{"formula": "amorphous InGaZnO4 of low density (4.75 g/cm³)", "case": "O atom (neighbours Ga at 1.82 Å (which has 4 O), Zn at 1.92 Å (4 O), In at 2.14 Å (6 O); 3.97 Å from the defect) at interstitial H (charge -1; as H on metal; nearest metals Zn at 1.7 Å, In at 1.8 Å, Zn at 2.9 Å, In at 3.2 Å and Ga at 3.3 Å)", "xc": "r2SCAN meta-GGA", "remark": "not checked against measurements; a learned potential made the glass; usually not the lowest form at this charge; without the cell's charged background, about 0.2 eV higher per unit of positive charge; with the core hole its sign may differ", "initial-state O 1s binding energy relative to the average for oxygen in the defect-free film [eV]": -0.64, "initial-state O 1s core-level binding energy shift relative to the same atom in the defect-free structure [eV]": -0.50}